{"formula": "Ca2InN2", "sg": "C2/m", "xc": "DFT-r2SCAN", "average net Bader charge per Ca atom [e]": 1.41, "average net Bader charge per In atom [e]": 0.60, "average net Bader charge per N atom [e]": -1.71}
{"formula": "LiYbAlF₆", "sg": "P3̄1c", "xc": "DFT-r2SCAN", "average net Bader charge per Li atom [e]": 0.92, "average net Bader charge per Yb atom [e]": 1.73, "average net Bader charge per Al atom [e]": 2.64, "average net Bader charge per F atom [e]": -0.88}
{"formula": "CoRhSn₄", "sg": "I4/mcm", "xc": "DFT-r2SCAN", "average net Bader charge per Co atom [e]": -0.03, "average net Bader charge per Rh atom [e]": -0.89, "average net Bader charge per Sn atom [e]": 0.23}
{"formula": "Ti₅Pd₅Cu₂", "sg": "C2/m", "xc": "DFT-r2SCAN", "average net Bader charge per Ti atom [e]": 1.17, "average net Bader charge per Pd atom [e]": -1.03, "average net Bader charge per Cu atom [e]": -0.35}
{"formula": "FeNi3Cu4", "sg": "C2/m", "xc": "DFT-r2SCAN", "average net Bader charge per Fe atom [e]": 0.41, "average net Bader charge per Ni atom [e]": -0.12, "average net Bader charge per Cu atom [e]": -0.01}
{"formula": "BaU2N4", "sg": "Fd-3m", "xc": "DFT-r2SCAN", "average net Bader charge per Ba atom [e]": 1.45, "average net Bader charge per U atom [e]": 2.37, "average net Bader charge per N atom [e]": -1.55}
{"formula": "AgIn5Se8", "sg": "P-42m", "xc": "r2SCAN+rVV10", "average net Bader charge per Ag atom [e]": 0.28, "average net Bader charge per In atom [e]": 1.11, "average net Bader charge per Se atom [e]": -0.73}
{"formula": "K₆GaBi₃", "sg": "P2₁/m", "xc": "r2SCAN+rVV10", "average net Bader charge per K atom [e]": 0.73, "average net Bader charge per Ga atom [e]": 0.05, "average net Bader charge per Bi atom [e]": -1.47}
{"formula": "HfZr7", "sg": "Immm", "xc": "DFT-r2SCAN", "average net Bader charge per Hf atom [e]": 0.20, "average net Bader charge per Zr atom [e]": -0.03}
{"formula": "Y2BiSb", "sg": "R-3m", "xc": "r2SCAN+rVV10", "average net Bader charge per Y atom [e]": 1.72, "average net Bader charge per Bi atom [e]": -1.67, "average net Bader charge per Sb atom [e]": -1.77}
{"formula": "CaSn(SO₄)₂", "sg": "P3̄m1", "xc": "DFT-r2SCAN", "average net Bader charge per Ca atom [e]": 1.71, "average net Bader charge per Sn atom [e]": 1.64, "average net Bader charge per S atom [e]": 4.08, "average net Bader charge per O atom [e]": -1.44}
{"formula": "Li2MnSiO4", "sg": "Pmn21", "xc": "r2SCAN+U", "average net Bader charge per Li atom [e]": 0.89, "average net Bader charge per Mn atom [e]": 1.49, "average net Bader charge per Si atom [e]": 3.30, "average net Bader charge per O atom [e]": -1.64}
{"formula": "TiPd₄Zn₂Sn", "sg": "P4/mmm", "xc": "DFT-r2SCAN", "average net Bader charge per Ti atom [e]": 1.56, "average net Bader charge per Pd atom [e]": -0.74, "average net Bader charge per Zn atom [e]": 0.37, "average net Bader charge per Sn atom [e]": 0.65}
{"formula": "C₁₄H₁₈N₄O₄S₂", "sg": "P1̄", "xc": "r2SCAN+rVV10", "average net Bader charge per C atom [e]": 0.18, "average net Bader charge per H atom [e]": 0.15, "average net Bader charge per O atom [e]": -1.05, "average net Bader charge per N atom [e]": -0.90, "average net Bader charge per S atom [e]": 1.24}
{"formula": "Ti₉C₂N₄", "sg": "P3̄c1", "xc": "DFT-r2SCAN", "average net Bader charge per Ti atom [e]": 1.35, "average net Bader charge per C atom [e]": -2.20, "average net Bader charge per N atom [e]": -1.93}
{"formula": "Hf₂MnCu", "sg": "Fm3̄m", "xc": "DFT-r2SCAN", "average net Bader charge per Hf atom [e]": 1.23, "average net Bader charge per Mn atom [e]": -1.33, "average net Bader charge per Cu atom [e]": -1.12}
{"formula": "SrAg₉Zn₃", "sg": "C2/m", "xc": "DFT-r2SCAN", "average net Bader charge per Sr atom [e]": 1.42, "average net Bader charge per Ag atom [e]": -0.22, "average net Bader charge per Zn atom [e]": 0.18}
{"formula": "Mg", "sg": "Im3̄m", "xc": "DFT-r2SCAN", "average net Bader charge per Mg atom [e]": 0.00}
{"formula": "ZrSnSe3", "sg": "Pnma", "xc": "r2SCAN+rVV10", "average net Bader charge per Zr atom [e]": 2.03, "average net Bader charge per Sn atom [e]": 0.93, "average net Bader charge per Se atom [e]": -0.99}
{"formula": "Sc₂Zn₆Si₃", "sg": "P6̄2m", "xc": "DFT-r2SCAN", "average net Bader charge per Sc atom [e]": 1.55, "average net Bader charge per Zn atom [e]": -0.05, "average net Bader charge per Si atom [e]": -0.93}
{"formula": "PrTe₂Se", "sg": "Cmcm", "xc": "r2SCAN+rVV10", "average net Bader charge per Pr atom [e]": 1.81, "average net Bader charge per Te atom [e]": -0.27, "average net Bader charge per Se atom [e]": -1.28}
{"formula": "Zn₂Te₃O₇(TeO₃)", "sg": "Pnma", "xc": "DFT-r2SCAN", "average net Bader charge per Zn atom [e]": 1.41, "average net Bader charge per Te atom [e]": 2.40, "average net Bader charge per O atom [e]": -1.24}
{"formula": "SrLa2ZnO5", "sg": "I4/mcm", "xc": "DFT-r2SCAN", "average net Bader charge per Sr atom [e]": 1.63, "average net Bader charge per La atom [e]": 2.06, "average net Bader charge per Zn atom [e]": 1.20, "average net Bader charge per O atom [e]": -1.39}
{"formula": "BiHgF5", "sg": "C2/c", "xc": "DFT-r2SCAN", "average net Bader charge per Bi atom [e]": 2.26, "average net Bader charge per Hg atom [e]": 1.37, "average net Bader charge per F atom [e]": -0.73}